First-principles data

With r2SCAN, we obtain for Ca2AuAs2 in P-6m2 a bulk elastic modulus of 58 GPa.
Calculations on dipotassium sulfide in P-62m, #189 with r2SCAN+rVV10 yield a bulk elastic modulus of 24 GPa.
Calculations on AgHg<sub>2</sub>AlO<sub>4</sub> in P-42<sub>1</sub>c, #114 with r2SCAN+rVV10 yield a bulk elastic modulus of 64 GPa.
Calculations on Cu<sub>2</sub>Ti<sub>5</sub>O<sub>11</sub> in P-1, #2 with r2SCAN+U yield a bulk elastic modulus of 99 GPa.
Calculations on Si<sub>4</sub>B<sub>2</sub>O<sub>11</sub> in C2/m, #12 with r2SCAN+rVV10 yield a bulk elastic modulus of 41 GPa.
Calculations on KSrSb in F-43m, #216 with r2SCAN+rVV10 yield a bulk elastic modulus of 24 GPa.
With r2SCAN+rVV10, we obtain for Ti<sub>4</sub>Nb<sub>2</sub>AgHg in Pmmm, #47 a bulk elastic modulus of 145 GPa.
With r2SCAN, we obtain for HgW<sub>2</sub>Se<sub>2</sub>S<sub>2</sub> in P-3m1, #164 a bulk elastic modulus of 38 GPa.
Calculations on ScCuBe3Zn in P-6m2 with r2SCAN yield a bulk elastic modulus of 116 GPa.
Calculations on Nb12N13 in C2/m with r2SCAN yield a bulk elastic modulus of 313 GPa.
With r2SCAN, we obtain for SrLaBiZnO<sub>6</sub> in P2<sub>1</sub>, #4 a bulk elastic modulus of 134 GPa.
With r2SCAN, we obtain for IrIn in Cmcm, #63 a bulk elastic modulus of 171 GPa.
Calculations on Ag8Al in I4/mmm with r2SCAN yield a bulk elastic modulus of 106 GPa.
With PBEsol, we obtain for La<sub>11</sub>Se<sub>12</sub>S<sub>4</sub> in P-4, #81 a bulk elastic modulus of 69 GPa.
With r2SCAN, we obtain for LuScAl<sub>2</sub>O<sub>6</sub> in Pmc2<sub>1</sub>, #26 a bulk elastic modulus of 225 GPa.
Calculations on Y<sub>12</sub>Co<sub>35</sub>AlB<sub>24</sub> in Cmmm, #65 with r2SCAN yield a bulk elastic modulus of 204 GPa.
With r2SCAN+rVV10, we obtain for CsNb<sub>16</sub>Si<sub>4</sub>Te<sub>16</sub> in P4/m, #83 a bulk elastic modulus of 29 GPa.
Calculations on MgZrS<sub>2</sub> in P6<sub>3</sub>/mmc, #194 with r2SCAN yield a bulk elastic modulus of 108 GPa.
Calculations on TmAG in Ia-3d, #230 with r2SCAN yield a bulk elastic modulus of 195 GPa.
Calculations on Na8Au2Te5Cl30 in P-1 with r2SCAN+rVV10 yield a bulk elastic modulus of 13 GPa.
With r2SCAN, we obtain for HfZr<sub>3</sub>Pd<sub>2</sub> in P4mm, #99 a bulk elastic modulus of 133 GPa.
With r2SCAN, we obtain for NaBiSiO5 in P-1 a bulk elastic modulus of 89 GPa.
With r2SCAN, we obtain for FeSi22O44(AsO4) in P1 a bulk elastic modulus of 38 GPa.
Calculations on PdPt<sub>2</sub>Cu<sub>3</sub>Ag<sub>12</sub>Au<sub>18</sub> in P-3m1, #164 with r2SCAN yield a bulk elastic modulus of 142 GPa.